Simulation summary

Formula & Symmetry & Case & Theory & Result \\
\hline
MnFe2 & C2/m & -2.4% uniaxial strain along [001] & DFT (PBEsol) & density of states within about 0.4 eV of the Fermi level 1.161 states/eV per atom; largest spin moment on one atom 1.334 μB; energy relative to the unstrained cell 7.701 meV/atom; uniaxial stress, positive in tension -9.954 GPa \\
ZnHgSeTe & #160 & - & PET-MAD-S 1.6 (machine-learned potential) & volume 28.9 Å³ per atom \\